Computed values

* MgCdTe2 (I-42d): HSE06+D3 volume 32.8 Å³/atom
* Zr2NbSi2 (P4/mbm): r2SCAN meta-GGA density 6.20 g/cm³, cohesive energy 6.34 eV/atom, states at Fermi level 0.362 per eV per atom
* AgO6SbTe (P312): r2SCAN meta-GGA bulk modulus 84 GPa
* Ca2O10Rb5TaY2 (C2/m): an estimate of Ce³⁺'s light (r2SCAN+U ΔSCF and a learned potential's force constants, scaled to measurement) estimated energy of Ce³⁺'s 5d-4f emission 1.92 eV